Relaxed structures from a DFT study of CHCHCCC adsorbed on Co/Si-terminated CoSi2(110)

They can include metastable forms and reference structures, such as a clean host or a free molecule. Learned potentials proposed many of the starting structures, and made any amorphous part.

A slab (C5Co30H2Si60), relaxed in rev-vdW-DF2 with the first 54 atoms held:
97
Lattice="11.3475 0 0 -3.7825 10.6985 0 0 0 25" pbc="T T F"
Co 0 0 6
Si 6.935 0.446 6
Si 9.456 1.337 6
Co 5.043 1.783 6
Si 0.63 2.229 6
Si 3.152 3.12 6
Co -1.261 3.566 6
Si 5.674 4.012 6
Si 8.195 4.904 6
Co 3.783 5.349 6
Si -0.63 5.795 6
Si 1.891 6.687 6
Co -2.522 7.132 6
Si 4.413 7.578 6
Si 6.935 8.47 6
Co 2.522 8.915 6
Si -1.891 9.361 6
Si 0.63 10.253 6
Si 1.261 0.446 7.891
Co 8.195 0.892 7.891
Si 3.783 1.337 7.891
Si 6.304 2.229 7.891
Co 1.891 2.675 7.891
Si 8.826 3.12 7.891
Si 0 4.012 7.891
Co 6.935 4.458 7.891
Si 2.522 4.904 7.891
Si 5.043 5.795 7.891
Co 0.63 6.241 7.891
Si 7.565 6.687 7.891
Si -1.261 7.578 7.891
Co 5.674 8.024 7.891
Si 1.261 8.47 7.891
Si 3.782 9.361 7.891
Co -0.63 9.807 7.891
Si 6.304 10.253 7.891
Co 0 0 9.783
Si 6.935 0.446 9.783
Si 9.456 1.337 9.783
Co 5.043 1.783 9.783
Si 0.63 2.229 9.783
Si 3.152 3.12 9.783
Co -1.261 3.566 9.783
Si 5.674 4.012 9.783
Si 8.195 4.904 9.783
Co 3.783 5.349 9.783
Si -0.63 5.795 9.783
Si 1.891 6.687 9.783
Co -2.522 7.132 9.783
Si 4.413 7.578 9.783
Si 6.935 8.47 9.783
Co 2.522 8.915 9.783
Si -1.891 9.361 9.783
Si 0.63 10.253 9.783
Co 8.2 0.898 11.595
Co 1.9 2.645 11.648
Co 6.977 4.465 11.638
Si 2.53 4.853 11.636
Si 5.095 5.772 11.616
Co -0.639 9.773 11.628
Si 1.243 0.432 11.684
Si 3.812 1.329 11.69
Si 6.306 2.236 11.675
Si 8.853 3.116 11.696
Si 0.017 3.989 11.656
Si 7.574 6.718 11.709
Si -1.278 7.576 11.674
Co 5.612 8.035 11.741
Si 1.289 8.519 11.734
Si 3.731 9.391 11.742
Si 6.309 10.282 11.697
Co 0.652 6.258 11.768
Co 3.854 5.337 13.443
Si 7.056 0.598 13.542
Si 0.621 2.258 13.517
Si 3.22 3.134 13.495
Co -1.251 3.574 13.547
Si 5.706 3.998 13.531
Si 8.194 4.937 13.543
Si -0.691 5.75 13.522
Si 2.063 6.686 13.457
Si 6.984 8.513 13.47
Si 0.478 10.34 13.547
Co 0.006 0.027 13.578
Si 9.427 1.334 13.559
Co 5.089 1.767 13.581
Co -2.495 7.246 13.645
Si -1.853 9.495 13.585
Si 4.43 7.545 13.656
Co 2.443 9.154 13.723
C -0.979 7.301 14.753
C 1.568 7.717 14.987
C 3.867 8.587 15.114
C 0.197 7.579 15.159
H 4.557 9.28 15.605
C 2.576 8.439 15.691
H 2.306 9.002 16.591

A slab (C5Co30H2Si60), relaxed in rev-vdW-DF2 with the first 54 atoms held:
97
Lattice="11.3475 0 0 -3.7825 10.6985 0 0 0 25" pbc="T T F"
Co 0 0 6
Si 6.935 0.446 6
Si 9.456 1.337 6
Co 5.043 1.783 6
Si 0.63 2.229 6
Si 3.152 3.12 6
Co -1.261 3.566 6
Si 5.674 4.012 6
Si 8.195 4.904 6
Co 3.783 5.349 6
Si -0.63 5.795 6
Si 1.891 6.687 6
Co -2.522 7.132 6
Si 4.413 7.578 6
Si 6.935 8.47 6
Co 2.522 8.915 6
Si -1.891 9.361 6
Si 0.63 10.253 6
Si 1.261 0.446 7.891
Co 8.195 0.892 7.891
Si 3.783 1.337 7.891
Si 6.304 2.229 7.891
Co 1.891 2.675 7.891
Si 8.826 3.12 7.891
Si 0 4.012 7.891
Co 6.935 4.458 7.891
Si 2.522 4.904 7.891
Si 5.043 5.795 7.891
Co 0.63 6.241 7.891
Si 7.565 6.687 7.891
Si -1.261 7.578 7.891
Co 5.674 8.024 7.891
Si 1.261 8.47 7.891
Si 3.782 9.361 7.891
Co -0.63 9.807 7.891
Si 6.304 10.253 7.891
Co 0 0 9.783
Si 6.935 0.446 9.783
Si 9.456 1.337 9.783
Co 5.043 1.783 9.783
Si 0.63 2.229 9.783
Si 3.152 3.12 9.783
Co -1.261 3.566 9.783
Si 5.674 4.012 9.783
Si 8.195 4.904 9.783
Co 3.783 5.349 9.783
Si -0.63 5.795 9.783
Si 1.891 6.687 9.783
Co -2.522 7.132 9.783
Si 4.413 7.578 9.783
Si 6.935 8.47 9.783
Co 2.522 8.915 9.783
Si -1.891 9.361 9.783
Si 0.63 10.253 9.783
Si 8.775 3.144 11.617
Si -0.008 4.063 11.636
Co 6.893 4.451 11.639
Co 0.621 6.271 11.649
Co 5.668 8.018 11.595
Co -0.623 9.843 11.628
Si 1.232 0.397 11.734
Co 8.257 0.881 11.741
Si 3.8 1.34 11.675
Si 6.296 2.199 11.708
Si 2.504 4.927 11.656
Si 5.016 5.8 11.696
Si 7.563 6.681 11.675
Si -1.29 7.587 11.69
Si 1.278 8.484 11.684
Si 3.777 9.333 11.697
Si 6.355 10.224 11.742
Co 1.869 2.658 11.768
Co 10.016 3.58 13.444
Si 6.885 0.404 13.47
Si 0.461 2.23 13.459
Si 3.211 3.166 13.524
Si 5.674 3.978 13.542
Si 8.164 4.919 13.531
Co 3.773 5.342 13.546
Si -0.7 5.783 13.494
Si 1.9 6.659 13.518
Si 6.811 8.318 13.543
Si -1.74 9.277 13.546
Co 5.017 1.671 13.645
Co 8.78 7.152 13.581
Si 4.44 7.583 13.558
Co 2.515 8.891 13.578
Si 0.59 10.121 13.587
Si 9.441 1.371 13.656
Co 7.643 10.461 13.723
C 3.5 1.615 14.753
C 0.954 1.198 14.989
C 10.001 0.33 15.116
C 2.325 1.334 15.159
H 5.528 10.336 15.606
C -0.055 0.475 15.693
H -3.567 10.611 16.592
